Simulation summary

Task: estimate the PBE result for monoclinic ordered Hf0.5Ti0.5O2 (C2/m) (+3% biaxial (010) strain at constant perpendicular cell length).
Answer: calculated electronic band gap 2.61 eV
Experiment gives Hf0.5Ti0.5O2 (orthorhombic, Pbcn) an optical gap of 3.42 eV (film, as deposited, indirect allowed transition, XPS Hf:Ti 0.48:0.52, optical absorption).

Q: What does HSE06@PBE give for CaZnO2 (P3m1)?
A: The calculated electronic band gap is 3.25 eV.

Q: What does r²SCAN give for monoclinic ordered Hf0.5Zr0.5NiSi2 (Pm)?
A: The electronic DOS in a window of about ±0.2 eV centered on the Fermi energy is 0.248 states/eV per atom.

Q: What does r²SCAN give for monoclinic ordered Ge0.5Si0.5O2 (P2) (uniaxial strain ε = -1% along [001])?
A: The strain-induced change in total energy is 0.258 meV/atom and the uniaxial stress (+ tensile, − compressive) is -0.629 GPa.

Q: What does optB88-vdW give for orthorhombic CrMgO4 (Cmcm) (uniaxial strain ε = +1% along [001])?
A: The electron effective mass m* is 2.69 m0.

Task: estimate the PET-MAD-S 1.6 (machine-learned potential) result for orthorhombic PbS6ZnZr2 (Pmm2) (remark: without LO-TO splitting).
Answer: highest phonon wavenumber at q = 0 (without LO–TO splitting) 419 cm^-1

Task: estimate the PET-OMat-S (machine-learned potential) result for MnFe3PdNi3 (P4mm) (+1% uniaxial strain along [110]).
Answer: volume per atom 12.2 A^3/atom

Q: What does PBE give for Rb3Cl2Br (P-6m2) (+1.2% uniaxial strain along [0001])?
A: The strain-induced change in total energy is 0.396 meV/atom and the uniaxial stress (+ tensile, − compressive) is 0.305 GPa.